According to TASK, an O vacancy with added H near the interface of amorphous Al2O3 on amorphous InGa3Zn2O8 (1.2 Å into the amorphous Al2O3 from interface 1) (remark: one site in one model; the passivant doesn't stay bonded at the defect; includes a wider rearrangement of the stack; its depth differs with its charge; the same calculation in HSE06 missed its lab check) has an ε(+3/+1) − E_VBM, a-InGa3Zn2O8 of 1.73 eV.